{"formula": "willemite-II Si3N4", "case": "neutral oxygen in an interstitial position, N-rich case, periodic cell with 56 atoms", "xc": "PBE", "remark": "doubtful: it includes the strain energy of another functional's geometry", "E_form [eV]": 2.23}
{"formula": "A15 AuZr3", "sg": "Pm-3n", "case": "neutral gold antisite on the zirconium site, Zr-rich case, periodic cell with 32 atoms", "xc": "PBE", "remark": "doubtful: it includes the strain energy of another functional's geometry", "E_form [eV]": 1.06}
{"formula": "VMoW2S8", "sg": "Pmm2", "case": "neutral vanadium antisite on the tungsten site (site 1 of 2), 24-atom supercell, referenced to the pure elements", "xc": "PBE+D3(BJ)", "E_form [eV]": 0.02}
{"formula": "Ga2AlAs3", "sg": "Pm", "case": "neutral As vacancy (site 5 of 6), 24-atom cell, from the pure elements", "xc": "LDA", "remark": "doubtful: it includes the strain energy of another functional's geometry", "E_form [eV]": 3.33}
{"formula": "RbCsTeSe4", "sg": "Cm", "case": "neutral tellurium antisite on the selenium site (site 1 of 2), 28-atom supercell, referenced to the pure elements", "xc": "PET-MAD-S 1.6+D3(BJ) (machine-learned potential)", "E_form [eV]": 0.20}
{"formula": "1T-NiTe2", "sg": "P-3m1", "case": "neutral Ni vacancy, 27-atom cell, Te-rich", "xc": "PET-OMat-S (machine-learned potential)", "remark": "doubtful: it includes the strain energy of another functional's geometry", "E_form [eV]": 0.35}
{"formula": "GaAlAs2", "sg": "P3m1", "case": "neutral As vacancy (site 4 of 6), 48-atom cell, from the pure elements", "xc": "PBEsol", "E_form [eV]": 3.54}
{"formula": "MoNb2Si6", "sg": "C222", "case": "neutral vacant niobium site, 36-atom supercell, referenced to the pure elements", "xc": "optB88-vdW", "remark": "doubtful: it includes the strain energy of another functional's geometry", "E_form [eV]": 3.03}